Calculated properties

formula  space group  case  functional  remark  calculated bandgap energy [eV]
BaPtZn3  Cmc21  -  HSE  -  0.0
Sn3AsTe2  -  slab model of the (110) surface, ≈12-Å-thick layer with the outermost Sn substituted by Hf, indices in the ordered crystal's lattice basis  HSE12s  -  0.2
trigonal TlHgInCl6  P312, trigonal  -  GGA-PBEsol  -  2.5
hexagonal LuAuIn(10-10)  P-62m, hexagonal  6.7 Å thick layer  HSE  -  0.0
hexagonal CrRh3(11-20)  P-6m2, hexagonal  8.0 Å thick layer  HSE03  -  0.0
hexagonal Hf6PtTe2(10-10)  P-62m, hexagonal  19.8 Å thick layer  rMS-RPBEl  -  0.0
tetragonal CaIrSn3  I4mm, tetragonal  -  HSE  -  0.0
monoclinic GdS2 (gadolinium disulfide)  P21/c, monoclinic  (001) slab, 11.6 Å thick layer  HISS  -  2.3
Co2In2SnBi  Cm  -  HSE  -  0.0
hexagonal Nb6FeAs2(10-10)  P-62m, hexagonal  18.3 Å thick layer  GGA-PBEsol  -  0.0
monoclinic Ag2HfP2  C2/m, monoclinic  -  HSE  doubtful  0.2
orthorhombic Hf2TiSiGe  Pmc21, orthorhombic  -  HISS  -  0.0